r2SCAN+rVV10 on rev-vdW-DF2 geometries run on bare Cu(111) substrate, ordered monolayer of the phosphonic acid C6H7O3P (R-PO(OH)2 → RPO3* + H2, R = phenyl), packing density 5.21 molecules/nm², 2 per supercell (remark: not checked against measurements) finished: work function of the unfunctionalized surface = 4.95 eV